Calculated properties

compound; system; functional; shortest C-Cu distance from the solute [Å]; Bader charge of the C solute [e]; Voronoi volume of the C solute [Å³]
C-doped Σ9 (114)[1-10] symmetric tilt grain boundary of fcc Cu; lowest-energy site, one solute atom per 1.08 nm²; DFT-r2SCAN; 1.97; -1.03; 7.2